DFT results

| Compound | Symmetry | Functional | Result |
|---|---|---|---|
| COSCl2 | P2_1/c | r2SCAN+rVV10 | mean Bader charge on carbon atoms 1.10 e; mean Bader charge on oxygen atoms -1.16 e; mean Bader charge on sulfur atoms 0.46 e; mean Bader charge on chlorine atoms -0.20 e |
| Na2Ag2ThTe4 | C2/m | r2SCAN+rVV10 | mean Bader charge on sodium atoms 0.86 e; mean Bader charge on silver atoms 0.06 e; mean Bader charge on thorium atoms 2.02 e; mean Bader charge on tellurium atoms -0.97 e |
| BaSr3Si2 | Pmc2_1 | r²SCAN | mean Bader charge on barium atoms 1.12 e; mean Bader charge on strontium atoms 1.26 e; mean Bader charge on silicon atoms -2.45 e |
| Ni5SiB | P4/mmm | r²SCAN | mean Bader charge on nickel atoms -0.04 e; mean Bader charge on silicon atoms 0.50 e; mean Bader charge on boron atoms -0.28 e |